- reaction HMe-amd* → Me-amd* + H* on Co(0001), HMe-amd: N,N'-dimethylacetamidine, Me-amd: N,N'-dimethylacetamidinate: r2SCAN+rVV10//rev-vdW-DF2 (remark: not checked against measurements) reaction energy with each species adsorbed separately -0.50 eV
- clean platinum (111) surface, reaction CoCp(CO)2 → Co(C5H5)(CO)* + CO* (dissociative adsorption), slab model with a 1.07 nm² lateral cell: rev-vdW-DF2//r2SCAN+rVV10 (remark: r2SCAN+rVV10 missed its lab check on barriers; a structure isn't fully relaxed; its electronic state is in doubt) energy barrier measured from the adsorbed state 0.36 eV, ETS − E(separated reactants) -2.29 eV, backward reaction barrier 0.58 eV
- β-Si3N4(0001) functionalized with NH2 at 6.0/nm² and NH at 6.0/nm², band of the N-H stretch of hydrogen-bonded NH2 bonded to Si (one mode per cell) at the reacting site before the step N-HfCl(NH2)2* + NH3 → N-Hf(NH2)3* + HCl (earlier: HfCl4 binds at N-H and loses Cl as HCl, then NH3 replaces the grafted group's Cl with NH2, releasing HCl (twice)), computational cell 1.5 nm² in area: PBEsol bond length averaged over the stretching bonds 1.046 Å
- gaseous GaCl2(NMe3), name: dichloro(trimethylamine)gallium: binary-encounter-Bethe (BEB) theory on G0W0 levels//ωB97X-D3(BJ) (remark: not checked against measurements) electron collisional ionisation rate coefficient in a Maxwellian plasma with kT_e = 2 eV 6.9e-16 m³/s, electron collisional ionisation rate coefficient in a Maxwellian plasma with kT_e = 3 eV 5e-15 m³/s, electron collisional ionisation rate coefficient in a Maxwellian plasma with kT_e = 5 eV 3.1e-14 m³/s, electron collisional ionisation rate coefficient in a Maxwellian plasma with kT_e = 10 eV 1.5e-13 m³/s
- aqueous oxidation of the Si-Si bond of SiH(OSiH3)(SiH3)-SiH3 (a cluster model of silicon's native oxide) by peracetic acid with HF, 3 more explicit waters, c(etchant) = 1 mol/L, etchant preassembled, oxidation in multiple steps: ωB97M-V/SMD//B3LYP-D4 (remark: this method missed its lab check) G(reactant complex) − G(separated reactants) at 25 °C 26.9 kJ mol⁻¹, first transition-state Gibbs energy referenced to infinitely separated reactants (silicon–oxygen bond formation and 3 hydrogen transfers, 25 °C) 86.5 kJ mol⁻¹, ΔG of the adduct intermediate with respect to the separate reactants at 25 °C 79.3 kJ mol⁻¹, free energy of the second transition state (Si–O bond forming, Si–Si and O–O bonds breaking, hydrogen transfer) with respect to the isolated reactants at 25 °C 92.1 kJ mol⁻¹, G(product complex) − G(separated reactants) at 25 °C -509.1 kJ mol⁻¹
- Al_3 cluster on the clean TiC(100) surface, without surface reaction: PBEsol (remark: the same calculation in r2SCAN+rVV10 missed its lab check) energy change on going from the flat-lying to the heaped or upright form 0.88 eV
- trigonal Te (P3121), interstitial Mn: r2SCAN+rVV10 with HSE06 band edges (remark: an unsure finite-size correction; a lower state may be missing; spin-orbit coupling matters here, and is left out; less sure for a partly filled d or f shell; this method missed its lab check) (2+/+) double donor level above the valence band 0.38 eV, (2+/+) double donor level below the conduction band 0.23 eV
- diamond cubic Si (Fd-3m), Ge on Si's site next to Se on Si's site, charge +1, spin 1/2, about C3v symmetry, nucleus: Ge with 3 Si at 2.37 to 2.38 Å and 1 Se at 2.66 Å, part of the defect and with the most spin: DD-PBE0 on HSE06 geometries (remark: probably depends on the cell's size; the isotropic part lacks core polarization) a_iso(⁷³Ge) -6.61 MHz, ⁷³Ge anisotropic hf coupling A_aniso (A∥ = A_iso + 2A_aniso) -6.55 MHz
- Hf impurity in the Σ17 (410)/[001] symmetrical tilt grain boundary of fcc Cu, most stable site, solute coverage of 1 atom per 0.79 nm²: r2SCAN r_min(Hf–Cu) measured from the solute 2.70 Å, Bader charge of the Hf solute 1.70 e, Voronoi cell volume of the Hf solute 15.5 Å³
- non-crystalline In-Ga oxide of metal composition In:Ga = 2:1, Ga atom (bonded to 4 O; 3.90 Å from the defect) at interstitial H (charge -1; as H on metal; nearest metals In at 1.8 Å, In at 2.0 Å, In at 2.1 Å, Ga at 3.2 Å and In at 3.5 Å): HSE06 on r2SCAN geometries (remark: such values missed their lab check; a learned potential made the glass; usually not the lowest form at this charge) ⁷¹Ga C_Q 20.3 MHz
- Hf0.75Zr0.25O2:Ti (Pca2₁, Ti on 3.12% of cation sites), no applied stress, Hf23Zr8TiO64 quasirandom supercell (one configuration), homogeneous reversal via polar-spacer layer interchange: r2SCAN+rVV10 (remark: another path to the same state is lower) transition-state volume per cation 35.29 Å³, calculated band gap (at the transition state) 3.89 eV
- otherwise bare GaN(10-10), reaction CH3* + H* → CH4(g) (recombinative desorption) at two top atoms that face each other across a trough (Ga-CH3 and N-H), slab model with a 1.32 nm² lateral cell: HSE06-D3(BJ)//r2SCAN+rVV10 (remark: r2SCAN+rVV10 missed its lab check on barriers) E_act 1.58 eV, reverse reaction barrier relative to the adsorbed product state 0.70 eV
- gaseous NiH(iPr-amd), name: (N,N'-diisopropylacetamidinato)hydridonickel: ωB97M-V without VV10//ωB97X-D3(BJ) permanent dipole moment 3.46 D
- Ru on W's site beside an adatom of H in free-standing monolayer 2H-WSe2: HSE06 q at EF = E_VBM + Eg/2 0.00 e, upper limit of the stable charge-state range 1 e, lower limit of the stable charge-state range -1 e
- reaction TiCpCl3* → TiCpCl2* + Cl* on Si-terminated C54-TiSi2(111) precovered with 17.6 Ti per nm², slab area 1.36 × 10⁻¹⁴ cm² per cell: rev-vdW-DF2 (remark: this method missed its lab check on clean surfaces' barriers; the program warned about an electronic state; an adsorbed state may be short-lived; it may split as it lands) forward barrier Ea,fwd, referenced to the adsorbed reactant 0.10 eV
- amorphous InGaZnO4 with 6.9 OH/nm², band of the rock of CH3 bonded to C (the 2nd highest in wavenumber of 4 such; one mode per cell) at the reacting site before the step O-AlMe(OiPr)* + H2O → O-Al(OH)(OiPr)* + CH4 (earlier: AlMe2(OiPr) monomer binds at O-H and loses Me as CH4), computational cell 1.2 nm² in area: PBEsol (remark: not checked against measurements; one small patch, and a learned potential made the glass) out-of-plane IR intensity per cell 23 km/mol
- gas-phase reaction Mo(cyclo[CH2CHCHCHCHCHCH])(CO)2 + Si(NH2)(OSiH3)3 → MoH(NHSi(OSiH3)3)(cyclo[CH2CHCHCHCHCHCH])(CO)2, second reactant: a molecular model of an amino group on oxide; surface modeled: silicon oxynitride: PW6B95-D3(BJ)//ωB97X-D3(BJ) (remark: not checked against measurements; a species has a lower, rearranged form; the path may end in a higher isomer of the product) enthalpy of reaction at 298 K -55.6 kJ mol⁻¹
- amorphous In-Zn oxide (In:Zn = 5:1), O atom (bonded to 3 In and 1 Zn; 3.04 Å from the defect) at interstitial H (charge -1; as H on metal; nearest metals In at 1.7 Å, In at 1.8 Å, In at 2.7 Å, Zn at 3.4 Å and Zn at 3.6 Å): r2SCAN (remark: not checked against measurements; a learned potential made the glass; usually not the lowest form at this charge; without the cell's charged background, about 0.2 eV higher per unit of positive charge; with the core hole its sign may differ) O 1s XPS binding energy shift (initial-state approximation) referenced to the mean of all O sites in the defect-free film -0.14 eV, initial-state contribution to the O 1s binding energy shift, referenced to the same atom with no defect present -0.03 eV
- aqueous-phase Si–N bond cleavage by H2O in the silicon nitride model cluster SiF3-NHSiH3, associative pathway in pure water, 2 extra explicit H2O: B3LYP-D4/C-PCM (remark: this method missed its lab check; ωB97M-V's Si-N barriers are far below those from measured etch rates) free-energy increase ΔG at 25 °C between the two states identified by ωB97M-V as setting the barrier 51.0 kJ mol⁻¹
- Mo diffusion along the coincidence interface of Rh(111) with O-terminated α-quartz SiO2(0001), near-coincidence 13:4 cell, rotated through 13.9°, SiO2 layer under -1.5% and -1.5% in-plane strain: RPBE (remark: the same calculation in r2SCAN missed its lab check; an idealized interface) relative energy of substitutional Mo, referenced to the most stable Mo state there 0.31 eV, excess energy of the Mo_Rh–V_Rh defect complex over the most favorable Mo state there 0.00 eV
- amorphous SiO2 with 1.4 free OH per nm², etch step (*O)3Si(OH) + HF(g) + HF(g) → (*O)2SiF(OH) + *OH + HF(g) (HF breaking the Si-O back bond, with a second HF as the proton's relay), at the Si that starts bonded to O at 1.62, O at 1.63, O at 1.65 and O at 1.66 Å, whose 1.66 Å bond breaks, 1.45 nm² cell: HSE06-D3(BJ)//r2SCAN+rVV10 (remark: r2SCAN+rVV10 missed its lab check on barriers; a higher saddle may lie on the way; one patch of a glass that a learned potential made; one site of one small amorphous model; the barrier may be largely the molecule's release from another site; the surface is metastable, as it has a lower form) activation energy Ea with respect to the adsorbed reactant state 1.05 eV
- 1.4×10²¹ cm⁻³ Be-doped InAlP2 (P-4m2 host, Al-site dopant fraction 12.5%), chemically ordered alloy, periodic neutral impurities, r2SCAN lattice of the undoped host, spin-orbit coupling neglected: TASK on r2SCAN geometries (remark: the same calculation in HSE06 missed its lab check) hole effective mass from the plasma frequency 0.670 m_e, unscreened plasma energy ħω_p 1.67 eV
- non-crystalline In-Zn oxide of metal composition In:Zn = 1:1, In atom (bonded to 6 O at 2.07 to 2.39 Å), undefected host, quenched structure no. 7: r2SCAN (remark: such values missed their lab check, which had only other elements; a learned potential made the glass) quadrupole coupling constant C_Q of ¹¹⁵In 170 MHz, EFG asymmetry parameter η 0.86
- YAl3N4 (Cm), Ba on Y's site, an ordered alloy: HSE06 (remark: not checked against measurements) 300 K emission peak width (FWHM) for capture of a CBM electron by the 0 charge state 0.55 eV